First-principles data

Q: What does MS-PBEl give for Ag3TiF7 [Cm] (remark: doubtful: it includes the strain energy of another functional's geometry)?
A: The formation enthalpy is -1.94 eV/atom.